DFT results

1. bare amorphous Al2O3, reaction Al(OCH3)3* + 3 H* (on O) → Al vacancy holding 3 H + Al(OCH3)3(g) at a top Al atom (originally bonded to 3 O), 1.11 nm² cell: rev-vdW-DF2//r2SCAN+rVV10 (remark: not checked against measurements; one patch of a glass that a learned potential made) desorption energy of the etching product 4.00 eV
2. (11-20) surface of α-AlF3, reaction AlH3* → Al vacancy + AlH3(g) at a top Al atom (originally bonded to 5 F), lateral cell area of 1.39 nm²: HSE06-D3(BJ)//r2SCAN+rVV10 (remark: not checked against measurements; a state may be metastable) desorption energy of the etching product 2.99 eV
3. chlorine-terminated m-HfO2(-111) with a Cl surface density of 9.2 nm⁻², reaction Hf(hfac)3* + Cl* → Hf vacancy + HfCl(hfac)3(g) at a top Hf atom (originally bonded to 4 O and 3 Cl), lateral cell area of 1.31 nm²: HSE06-D3(BJ)//r2SCAN+rVV10 (remark: not checked against measurements; a state may be metastable; crowded by its periodic images; includes the strain of a crowded layer; may include a rearrangement of the surface) desorption energy of the etching product 1.91 eV